First-principles data

* isolated Bi adatom at a close-packed step edge of Ni(100): transition-state theory on RPBE (remark: the same calculation in r2SCAN+rVV10 missed its lab check on barriers) hopping rate per path for step descent at 25 °C 0.00028 s⁻¹, hopping rate per path for step descent at 100 °C 0.41 s⁻¹, hopping rate per path for step descent at 250 °C 1700 s⁻¹, hopping rate per path for step descent at 400 °C 170000 s⁻¹